Calculated properties

CrTa4W (space group P4/mmm, No. 123), neutral chromium monovacancy (VCr), supercell size: 24 atoms | r2SCAN meta-GGA | mean outward shift of the defect site's first shell of neighbours -0.023 Å | largest shift of a host atom 0.040 Å
Al3In3N8Y2 (space group P-4, No. 81), neutral yttrium monovacancy (VY) (site 2 of 2), supercell size: 32 atoms | HSE06 hybrid DFT | mean outward shift of the defect site's first shell of neighbours 0.102 Å | largest shift of a host atom 0.106 Å
Bi3O7Ta (space group C2221, No. 20), neutral tantalum monovacancy (VTa), supercell size: 44 atoms | r2SCAN meta-GGA | mean outward shift of the defect site's first shell of neighbours 0.460 Å | largest shift of a host atom 0.771 Å
NbO4Ti (space group Pmma, No. 51), neutral niobium monovacancy (VNb), supercell size: 24 atoms | r2SCAN meta-GGA | mean outward shift of the defect site's first shell of neighbours 0.251 Å | largest shift of a host atom 0.522 Å
F8GaIn5 (space group I-4, No. 82), neutral indium monovacancy (VIn) (8-fold site), supercell size: 28 atoms | r2SCAN meta-GGA | mean outward shift of the defect site's first shell of neighbours 0.093 Å | largest shift of a host atom 0.572 Å
Cd3PbS3Se (space group Cm, No. 8), neutral selenium monovacancy (VSe) (site 2 of 2), supercell size: 32 atoms | DFT (PBEsol) | mean outward shift of the defect site's first shell of neighbours -0.174 Å | largest shift of a host atom 1.007 Å
Pt4Si4Ti3 (space group C2/m, No. 12), neutral platinum-on-titanium antisite (PtTi) (13-fold site), supercell size: 33 atoms | r2SCAN meta-GGA | mean outward shift of the defect site's first shell of neighbours 0.016 Å | largest shift of a host atom 0.191 Å
AuSbTe2 (space group Cmmm, No. 65), neutral antimony-on-tellurium antisite (SbTe), supercell size: 32 atoms | r2SCAN meta-GGA | mean outward shift of the defect site's first shell of neighbours -0.039 Å | largest shift of a host atom 0.103 Å
Ga2PdPtZr2 (space group P-6m2, No. 187), neutral gallium monovacancy (VGa) (next to 3 Pt), supercell size: 36 atoms | r2SCAN meta-GGA | mean outward shift of the defect site's first shell of neighbours 0.061 Å | largest shift of a host atom 0.211 Å
LaO9Ta3 (space group Pnma, No. 62), neutral oxygen monovacancy (VO) (site 4 of 6), supercell size: 52 atoms | r2SCAN meta-GGA | mean outward shift of the defect site's first shell of neighbours 0.030 Å | largest shift of a host atom 0.277 Å
Ge2S9SeSn8 (space group P1, No. 1), neutral germanium-on-sulfur antisite (GeS) (site 7 of 9), supercell size: 40 atoms | DFT (PBEsol) | mean outward shift of the defect site's first shell of neighbours -0.073 Å | largest shift of a host atom 0.189 Å
CsNa2RbSe2 (space group P4mm, No. 99), neutral rubidium monovacancy (VRb), supercell size: 24 atoms | r2SCAN meta-GGA | mean outward shift of the defect site's first shell of neighbours 0.000 Å | largest shift of a host atom 0.187 Å